formula  space group  case  functional  remark  ballistic conductance normalised to width [G₀/nm]  ballistic conductance per unit cross-sectional area [×10¹⁵ S/m²]  (G$_{bal}$/A)/(G$_{bal}$/A)_bulk  conductivity relative to bulk at the same constant relaxation time  percentage of ballistic conductance carried by majority-spin electrons [%]
titanium trialuminide  I4/mmm, no. 139  unsupported 1.83-nm-thick nanosheet with (112) faces, made, D022 structure, 8 atomic layers, 300 K, current along [1-10]  r2SCAN meta-GGA  not checked against measurements; magnetic here, unlike the bulk, perhaps spuriously; functionals differ widely on its moments  7.21  0.306  0.619  0.351  49